First-principles data

Vacancy-mediated Mo diffusion in cubic Nb [Im-3m] (Nb-site substitutional–vacancy pair, vacancy also on the Nb site) was studied in RPBE on r2SCAN geometries (remark: not checked against measurements), where its activation energy for migration in three dimensions equals 1.16 eV, its peak energy of the highest impurity–vacancy exchange step, measured from the most strongly bound impurity–vacancy pair equals 1.16 eV and its Eb(solute–vacancy), with Eb > 0 for attraction equals 0.09 eV.

an isolated system of one neutral iron atom and one neutral arsenic atom (interaction energy as a fraction of the bare internuclear repulsion, lowest state identified) was studied in scalar-relativistic r2SCAN (remark: not checked against measurements), where its screening function Φ(R = 2 Å) equals -0.000328.

An O atom (bonded to Mo, and to Rh of the surface; one of 2 alike) of intact adsorbed MoO2Cl2 on clean Rh(111) surface (θ = 1.01 nm⁻²) was studied in RPBE ΔSCF on r2SCAN+rVV10 geometries (remark: its lab check passed, but had no case like this; at best metastable, as a reacted form is lower), where its binding energy Eb of the oxygen 1s level with respect to the Fermi energy after calibration to one experimental line equals 529.96 eV.

Within HSE06-D3(BJ) on r2SCAN+rVV10 geometries, the H-WSTe/MoSe2 heterobilayer with AbA BaB stacking (top layer S-W-Te from the bottom up) (stacking sequence read from the bottom up, capital letters denote anions, lattice-matched by strain) (remark: not checked against measurements) is found to have an electrostatic potential of the top vacuum region relative to the bottom one of 1500.6 mV.

A Zn atom (bonded to 4 O; 4.00 Å from the defect) at an O vacancy holding one H (charge -1; as H on metal; the missing O was bonded to 1 In, 1 Ga and 2 Zn; nearest metals Ga at 1.9 Å, Zn at 2.4 Å, Zn at 2.5 Å, In at 2.9 Å and Ga at 3.4 Å) in amorphous InGaZnO4 cooled from the melt at 270 K/ps was studied in r2SCAN (remark: such values missed their lab check; a learned potential made the glass; it may ionize in a larger cell; metals trap two of the electrons, and in HSE06 such forms are almost never as stable as charge +1), where its zinc-67 quadrupolar coupling C_Q equals -27.6 MHz and its quadrupolar asymmetry parameter ηQ equals 0.41.

Within HSE06, Pt at an interstitial site in 4H-SiC [P63mc] (charge-state-specific ground-state geometry) (remark: not checked against measurements) is found to have a shift of the defect formation energy on -1.5% hydrostatic volume change, q = +2, Fermi level pinned at the valence band maximum of 460 meV, a shift of the defect formation energy on +1.5% hydrostatic volume change, q = +2, Fermi level pinned at the valence band maximum of -445 meV, a ΔE_form (-2% biaxial strain, (001) plane, q = +2, EF at VBM) of 1277 meV, a ΔE_form (+2% biaxial strain, (001) plane, q = +2, EF at VBM) of -857 meV, an E_form(ε = -1%) − E_form(ε = 0), uniaxial σ ∥ [100], q = +2, EF = EV, lowest-energy orientation of 339 meV and an E_form(ε = +1%) − E_form(ε = 0), uniaxial σ ∥ [100], q = +2, EF = EV, lowest-energy orientation of -156 meV.

a single bromine solute atom on a substitutional site 4.4 Å below the (10-11) surface of ruthenium was studied in rev-vdW-DF2, where its Br height above the topmost atoms of the clean surface equals -4.40 angstrom, its shift of Br from its lattice site equals 0.18 angstrom, its shortest Br–Ru distance equals 2.57 angstrom, its Bader charge on Br equals -0.20 e and its maximum host-atom displacement equals 0.14 angstrom.

the reaction HCOOH* + Br* → HCOO* + HBr* on Mo(321) was studied in harmonic transition-state theory on RPBE//rev-vdW-DF2, where its log₁₀(k1/s⁻¹), forward step, per site with θ = 1 for each adsorbed reactant, T = 200 °C equals -0.2, its log₁₀(k1/s⁻¹), forward step, per site with θ = 1 for each adsorbed reactant, T = 300 °C equals 2.3, its log₁₀(k1/s⁻¹), forward step, per site with θ = 1 for each adsorbed reactant, T = 400 °C equals 4.0 and its 300 °C reverse rate constant per site at unit coverages, log10(k/s⁻¹) equals 11.9.